DFT results

DFT-r2SCAN gives Fe2Ni2Pd3 (C2/m) a bulk modulus B of 184 GPa.
DFT-r2SCAN predicts that La2Ni4GaSi (P-3m1) has a bulk modulus B of 102 GPa.
DFT-r2SCAN predicts that MoSb2O6 (P-1) has a stiffness matrix element C45 of 2.1 GPa, a stiffness matrix element C46 of -2.4 GPa and a stiffness matrix element C56 of -1.8 GPa.
DFT-r2SCAN gives Sc3SnB (Pm-3m) a real part of the dielectric constant at a wavelength of 633 nm of 7.8 and an ε″(633 nm) of 17.
r²SCAN+rVV10 predicts that RbKAs2P (Fmmm) has a magnitude of e²qQ/h at the K site of 1.65 MHz, a highest K NQR frequency of 0.824 MHz, an EFG tensor eigenvalue V_zz for As of -19.6 ×10²¹ V/m², an As quadrupolar asymmetry parameter η_Q of 0.65, a magnitude of e²qQ/h at the As site of 147 MHz and a highest As NQR frequency of 78.5 MHz.
DFT-r2SCAN predicts that Ti5Mn4 (P-3m1) has an ε″ (interband, 3 eV) of 18 and an ε″ (interband, 5 eV) of 8.6.
DFT-r2SCAN gives Ta3Nb3Pd2 (C2/m) a mean atoms-in-molecules (AIM) basin volume for Ta of 17.1 Å3, a mean atoms-in-molecules (AIM) basin volume for Nb of 15.9 Å3 and a mean atoms-in-molecules (AIM) basin volume for Pd of 19.5 Å3.
DFT-r2SCAN gives TiPtIn2 (Cmcm) a stiffness matrix element C44 of 16.9 GPa, a stiffness matrix element C55 of 77.3 GPa and a stiffness matrix element C66 of 15.8 GPa.
DFT-r2SCAN predicts that Mg2Rh (P-62m) has a Rh 4d electron count per atom (filled states) of 9.0 and a Rh 4d-band center vs. E_F (occupied states) of -2.02 eV.
r²SCAN+U predicts that CuCoFeF6 (P4_2nm) has a magnitude of e²qQ/h at the Co site of 94.5 MHz, a highest Co NQR frequency of 20.0 MHz, an EFG tensor eigenvalue V_zz for Fe of 13.7 ×10²¹ V/m² and a Fe quadrupolar asymmetry parameter η_Q of 0.11.
DFT-r2SCAN predicts that V2RuGa (Immm) has a magnitude of e²qQ/h at the Ru site of 89.4 MHz, a highest Ru NQR frequency of 26.7 MHz, an EFG tensor eigenvalue V_zz for Ga of 4.38 ×10²¹ V/m², a Ga quadrupolar asymmetry parameter η_Q of 0.75, a magnitude of e²qQ/h at the Ga site of 18.1 MHz and a highest Ga NQR frequency of 9.87 MHz.
r²SCAN+U gives Cs4KPu3O12 (I4/m) a theoretical bandgap of 1.2 eV.
DFT-r2SCAN gives Ca2Au3Ga (Pmm2) an energy width ΔE of the hyperbolic window of 0.61 eV and an interband ε_2 averaged over 800–2500 nm of 34.
r²SCAN shifted to the HSE06 gap gives RbTiIO6 (P312) a lowest photon energy with direct absorption coefficient α_dir ≥ 1 μm⁻¹ of 4.48 eV, a theoretical E_onset − E_g of 0.72 eV, a lowest photon energy with direct absorption coefficient α_dir ≥ 10 μm⁻¹ of 4.82 eV, an α_direct at λ = 589 nm of 0.00 per μm and a photovoltaic efficiency limit of a 0.5 μm film from direct optical transitions of 0.0 %.
DFT-r2SCAN gives Ba2Pt6ZnAs (C2/m) an As 4s electron count per atom (filled states) of 1.6, an As 4s-band center vs. E_F (occupied states) of -12.39 eV, an As 4p electron count per atom (filled states) of 3.7 and an As 4p-band center vs. E_F (occupied states) of -4.77 eV.
r²SCAN+rVV10 predicts that W2MoTe2Se2S2 (P3m1) has a Te 5p electron count per atom (filled states) of 4.1, a centroid of the occupied Te 5p PDOS (E_VBM = 0) of -3.44 eV, a Se 4p electron count per atom (filled states) of 4.2, a centroid of the occupied Se 4p PDOS (E_VBM = 0) of -3.88 eV, a S 3p electron count per atom (filled states) of 4.3 and a centroid of the occupied S 3p PDOS (E_VBM = 0) of -4.73 eV.
DFT-r2SCAN predicts that HfRhIn (P-62m) has a formation energy per atom of -0.7 eV per atom.
DFT-r2SCAN predicts that Cs9Tl4O3 (I23) has a net magnetization of 0.1 μB per atom.
DFT-r2SCAN gives BiAlSbO6 (P-31c) a product of resistivity and electron mean free path along the least favourable axis of 32.6 ×10⁻¹⁶ Ω m².
DFT-r2SCAN gives YAuGa3 (I4mm) a stiffness matrix element C11 of 131 GPa, a stiffness matrix element C12 of 78.3 GPa, a stiffness matrix element C13 of 74.7 GPa, a stiffness matrix element C33 of 168 GPa, a stiffness matrix element C44 of 43.0 GPa and a stiffness matrix element C66 of 48.8 GPa.
r²SCAN+rVV10 predicts that CuMgScTe3 (P2_1/m) has an electron DOS mass m_de of 0.91 mₑ, an effective density of states for electrons at T = 300 K of 2.2e+19 per cm³, an energy separation between the two lowest conduction bands of 0.25 eV, an effective hole mass of 0.50 mₑ, a m_dh* of 2.1 mₑ and a valence-band effective DOS at 300 K of 7.9e+19 per cm³.
r²SCAN+rVV10 gives MgHgZn2Se4 (I-42m) an average volume per atom of 25 Å³ per atom.
r²SCAN+U predicts that CsNa2MoF6 (P2_1/c) has a mean atoms-in-molecules (AIM) basin volume for Cs of 35.7 Å3, a mean atoms-in-molecules (AIM) basin volume for Na of 9.0 Å3, a mean atoms-in-molecules (AIM) basin volume for Mo of 13.2 Å3 and a mean atoms-in-molecules (AIM) basin volume for F of 16.7 Å3.
r²SCAN+rVV10 gives PaBr3 (P-1) an effective electron mass at 27° to the b* axis of 2.2 mₑ, an electron mass 15° off the [1−1−1] direction of 3.5 mₑ and an electron mass 23° off the [101] direction of 5.2 mₑ.
DFT-r2SCAN gives NiTiVS4 (Imma) a magnitude of e²qQ/h at the Ti site of 8.89 MHz, a highest Ti NQR frequency of 1.83 MHz, an EFG tensor eigenvalue V_zz for V of -2.83 ×10²¹ V/m², a V quadrupolar asymmetry parameter η_Q of 0.70, a magnitude of e²qQ/h at the V site of 3.56 MHz and a highest V NQR frequency of 0.723 MHz.
DFT-HSE06 gives Ba3InTi2O9 (P-3m1) a theoretical bandgap of 0.0 eV.
DFT-r2SCAN predicts that Tb2Co3Ge5 (Ibam) has a modulus of rigidity of 37.1 GPa, a modulus of elasticity of 101 GPa, a Poisson's ratio ν of 0.36, a volumetric mass density of 8.84 g/cc, a bulk modulus of elasticity of 123 GPa and an A^U of 10.
DFT-r2SCAN predicts that Gd2Pd2In (P4/mbm) has a stiffness matrix element C11 of 126 GPa, a stiffness matrix element C12 of 72.3 GPa, a stiffness matrix element C13 of 72.5 GPa, a stiffness matrix element C33 of 118 GPa, a stiffness matrix element C44 of 42.8 GPa and a stiffness matrix element C66 of 41.0 GPa.
r²SCAN+rVV10 gives FrLaHgTe3 (Cmcm) a mean atoms-in-molecules (AIM) basin volume for Fr of 44.2 Å3, a mean atoms-in-molecules (AIM) basin volume for Hg of 27.7 Å3, a mean atoms-in-molecules (AIM) basin volume for La of 23.3 Å3 and a mean atoms-in-molecules (AIM) basin volume for Te of 47.9 Å3.
DFT-r2SCAN gives Y5Bi (Cmmm) an electronic density of states N(E_F) with SO coupling of 0.82 per eV per atom.
DFT-r2SCAN predicts that BaH2SiP4O14 (P-1) has a r2SCAN gap without SOC of 6.67 eV.
DFT-r2SCAN gives Zr2VRh (P4/mmm) a mean atoms-in-molecules (AIM) basin volume for Zr of 15.6 Å3, a mean atoms-in-molecules (AIM) basin volume for V of 18.8 Å3 and a mean atoms-in-molecules (AIM) basin volume for Rh of 23.2 Å3.